compound  symmetry  functional  result
LiYTe2  P4/mmm  HSE06 hybrid DFT  E_f -1.4 eV/atom
Ta2Nb2AsN3  Pmm2  PET-OMat-S (machine-learned potential)  polycrystalline shear modulus in the Voigt-Reuss-Hill approximation 129.9 GPa; Hill Young's modulus E_H 333.5 GPa; ν_H 0.284; longitudinal sound speed in the polycrystalline material 6.295 km s⁻¹; aggregate shear-wave velocity V_S 3.458 km s⁻¹; Debye temperature from elastic constants 491.9 K